- tetragonal AgMgBa (100) (P4/nmm), thickness t = 4.7 Å: HSE (remark: doubtful: it includes the strain energy of another functional's geometry) surface energy γ 0.49 J/m2
- trigonal RhKTe$_2$ (10$\bar{1}$0) (P$\bar{3}$m1), thickness t = 17.7 Å: HSE calculated VBM–CBM gap 0.75 eV
- monoclinic NbBi$_2$NaO$_6$ (010) (P2$_1$/c), thickness t = 6.0 Å: HSE mean nearest-neighbour (NN) spacing 2.004 Å, slab thickness between the outermost nuclei 5.457 Å, separation of the closest pair of atoms 1.795 Å
- tetragonal MgCs$_2$I$_4$ (100) (I4/mmm), thickness t = 11.6 Å: HSE03 valence band maximum below the vacuum level 5.63 eV